r²SCAN gives an O atom (neighbours Ga at 1.96 Å (which has 5 O), In at 2.16 Å (5 O), In at 2.19 Å (6 O), In at 2.21 Å (4 O); 2.52 Å from the defect) at an O vacancy holding one H (charge +1; as H on metal; the missing O was bonded to 3 Ga; nearest metals Ga at 1.6 Å, Ga at 2.1 Å, Ga at 2.7 Å, Ga at 2.8 Å and In at 3.3 Å) in a-InGaZnO$_4$ (cooling rate 3 K/ps) (remark: not checked against measurements; a learned potential made the glass; includes a lasting rearrangement of the glass; without the cell's charged background, about 0.2 eV higher per unit of positive charge; with the core hole its sign may differ) an initial-state oxygen 1s core-electron binding energy minus its mean value in the film without defects of 0.23 eV and an initial-state ΔBE(O 1s) vs. the same atom without the defect of -0.64 eV.
r²SCAN predicts that an O atom (neighbours In at 2.16 Å (which has 5 O), In at 2.16 Å (6 O), In at 2.19 Å (5 O), In at 2.29 Å (5 O)) in a-InGaZnO (In:Ga:Zn = 10:1:1) (quenched sample no. 3, free of defects) (remark: not checked against measurements; a learned potential made the glass) has an initial-state oxygen 1s core-electron binding energy minus its mean value in the film without defects of 0.02 eV.